[DFT (r2SCAN)] amorphous In-Ga-O with In:Ga = 1:5, Ga atom (bonded to 5 O; 2.55 Å from the defect) at interstitial H (charge -1; as a hydroxyl; nearest metals Ga at 2.6 Å, Ga at 2.6 Å, Ga at 2.7 Å, Ga at 2.8 Å and Ga at 2.8 Å) (remark: such values missed their lab check; a learned potential made the glass; metals trap two of the electrons, and in HSE06 such forms are almost never as stable as charge +1; includes a lasting rearrangement of the glass): ⁷¹Ga C_Q = 11.3 MHz, EFG tensor asymmetry = 0.81
[HSE06 on r2SCAN geometries] amorphous Ga-Zn-O with Ga:Zn = 1:1, Ga atom (bonded to 4 O and 1 H; to 4 O without the defect; 1.82 Å from the defect) at an O vacancy holding two H (charge 0; as two H on metals; the missing O was bonded to 2 Ga and 1 Zn; nearest metals Ga at 1.8 Å, Zn at 1.9 Å, Ga at 2.2 Å, Zn at 3.2 Å and Ga at 3.2 Å) (remark: such values missed their lab check; a learned potential made the glass): ⁷¹Ga C_Q = -13.2 MHz
[HSE06 on r2SCAN geometries] amorphous Ga-Zn-O with Ga:Zn = 1:2, Ga atom (bonded to 4 O; 3.83 Å from the defect) at an O vacancy holding two H (charge +2; as one H on metal and a hydroxyl; the missing O was bonded to 2 Ga and 1 Zn; nearest metals Ga at 1.8 Å, Ga at 1.9 Å, Zn at 2.3 Å, Zn at 2.7 Å and Zn at 3.6 Å) (remark: such values missed their lab check; a learned potential made the glass): ⁷¹Ga C_Q = 9.7 MHz
[DFT (r2SCAN)] non-crystalline InGaZnO₄, Ga atom (bonded to 5 O; to 6 O without the defect; 2.36 Å from the defect) at an O vacancy (charge 0; the missing O was bonded to 2 In and 2 Ga; nearest metals In at 1.6 Å, Ga at 2.0 Å, Ga at 2.4 Å, In at 2.6 Å and Zn at 2.9 Å) (remark: such values missed their lab check; a learned potential made the glass): ⁷¹Ga C_Q = 14.1 MHz, EFG tensor asymmetry = 0.62
[HSE06 on r2SCAN geometries] non-crystalline In–Ga–Zn oxide with [In]:[Ga]:[Zn] = 4:1:1, Ga atom (bonded to 4 O; 2.69 Å from the defect) at an O vacancy holding one H (charge +1; as H on metal; the missing O was bonded to 1 In and 2 Ga; nearest metals Ga at 1.8 Å, In at 2.3 Å, Ga at 2.7 Å, In at 3.6 Å and In at 3.6 Å) (remark: such values missed their lab check; a learned potential made the glass): ⁷¹Ga C_Q = 31.3 MHz
[LAK on r2SCAN geometries] non-crystalline In–Ga–Zn oxide with [In]:[Ga]:[Zn] = 1:2:1, Ga atom (bonded to 4 O; 2.23 Å from the defect) at interstitial H (charge -1; as H on metal; nearest metals In at 1.8 Å, Ga at 2.2 Å, Ga at 2.7 Å, Zn at 3.1 Å and In at 3.1 Å) (remark: such values missed their lab check; a learned potential made the glass; usually not the lowest form at this charge): ⁷¹Ga C_Q = 17.8 MHz
[DFT (r2SCAN)] amorphous Ga-Zn oxide (Ga:Zn = 5:1), Ga atom (bonded to 4 O; 2.97 Å from the defect) at an O vacancy (charge +2; the missing O was bonded to 2 Ga and 1 Zn; nearest metals Ga at 2.0 Å, Zn at 2.4 Å, Ga at 2.9 Å, Ga at 3.0 Å and Ga at 3.1 Å) (remark: such values missed their lab check; a learned potential made the glass; includes a lasting rearrangement of the glass): ⁷¹Ga C_Q = -18.0 MHz, EFG tensor asymmetry = 0.81
[HSE06 on r2SCAN geometries] non-crystalline In–Ga–Zn oxide with [In]:[Ga]:[Zn] = 3:2:1, Ga atom (neighbours O at 1.85, 1.85 and 1.89 Å; H at 1.60 Å; nearest metal Ga at 3.03 Å; 1.6 Å from the defect) at an O vacancy holding one H (charge +1; as H on metal; the missing O was bonded to 2 In, 1 Ga and 1 Zn; nearest metals Ga at 1.9 Å, Zn at 2.5 Å, In at 2.7 Å, In at 3.1 Å and In at 3.6 Å) (remark: such values missed their lab check; a learned potential made the glass): ⁷¹Ga C_Q = 23.0 MHz, EFG tensor asymmetry = 0.21
[HSE06 on r2SCAN geometries] amorphous In-Ga-Zn oxide (In:Ga:Zn = 1:4:1), Ga atom (bonded to 4 O; 3.88 Å from the defect) at interstitial H (charge +1; as a hydroxyl; nearest metals In at 2.5 Å, In at 2.7 Å, Ga at 3.0 Å, In at 3.2 Å and In at 3.3 Å) (remark: such values missed their lab check; a learned potential made the glass): ⁷¹Ga C_Q = -19.0 MHz
[LAK on r2SCAN geometries] amorphous In-Ga oxide (In:Ga = 1:1), Ga atom (bonded to 4 O at 1.84 to 1.89 Å), defect-free, quenched sample 2 (remark: such values missed their lab check; a learned potential made the glass): ⁷¹Ga C_Q = 10.6 MHz
[LAK on r2SCAN geometries] non-crystalline In–Ga–Zn oxide with [In]:[Ga]:[Zn] = 2:2:1, Ga atom (bonded to 4 O; 3.45 Å from the defect) at interstitial H (charge -1; as a hydroxyl; nearest metals Ga at 2.3 Å, Ga at 2.8 Å, In at 2.9 Å, Zn at 2.9 Å and In at 3.3 Å) (remark: such values missed their lab check; a learned potential made the glass; metals trap two of the electrons, and in HSE06 such forms are almost never as stable as charge +1; includes a lasting rearrangement of the glass; the sign means little, as η is near 1): ⁷¹Ga C_Q = -17.4 MHz
[LAK on r2SCAN geometries] non-crystalline In–Ga–Zn oxide with [In]:[Ga]:[Zn] = 1:3:2, Ga atom (bonded to 4 O; 3.51 Å from the defect) at interstitial H (charge +1; as a hydroxyl; nearest metals Ga at 2.3 Å, Zn at 2.4 Å, Ga at 3.3 Å, Zn at 3.3 Å and Zn at 3.4 Å) (remark: such values missed their lab check; a learned potential made the glass): ⁷¹Ga C_Q = 16.5 MHz
[HSE06 on r2SCAN geometries] amorphous Ga2O3, Ga atom (bonded to 4 O; 3.09 Å from the defect) at an O vacancy holding one H (charge +1; as H on metal; the missing O was bonded to 3 Ga; nearest metals Ga at 1.8 Å, Ga at 1.8 Å, Ga at 2.6 Å, Ga at 3.1 Å and Ga at 3.4 Å) (remark: such values missed their lab check; a learned potential made the glass): ⁷¹Ga C_Q = -13.5 MHz
[DFT (r2SCAN)] amorphous In-Ga-O with In:Ga = 3:1, Ga atom (bonded to 4 O; 3.91 Å from the defect) at an O vacancy (charge 0; the missing O was bonded to 4 In; nearest metals In at 1.8 Å, In at 2.2 Å, In at 2.3 Å, In at 2.4 Å and Ga at 3.6 Å) (remark: such values missed their lab check; a learned potential made the glass): ⁷¹Ga C_Q = 18.4 MHz, EFG tensor asymmetry = 0.30
[HSE06 on r2SCAN geometries] non-crystalline In–Ga–Zn oxide with [In]:[Ga]:[Zn] = 1:3:6, Ga atom (bonded to 4 O; to 5 O without the defect; 2.27 Å from the defect) at an O vacancy (charge +2; the missing O was bonded to 2 In, 1 Ga and 1 Zn; nearest metals In at 2.0 Å, Zn at 2.2 Å, Ga at 2.3 Å, In at 2.7 Å and Zn at 3.3 Å) (remark: such values missed their lab check; a learned potential made the glass; includes a lasting rearrangement of the glass): ⁷¹Ga C_Q = 25.0 MHz
[DFT (r2SCAN)] non-crystalline In–Ga–Zn oxide with [In]:[Ga]:[Zn] = 1:1:2, Ga atom (bonded to 4 O at 1.80 to 1.88 Å), quenched structure 4, no defects (remark: such values missed their lab check; a learned potential made the glass): ⁷¹Ga C_Q = -13.7 MHz, EFG tensor asymmetry = 0.83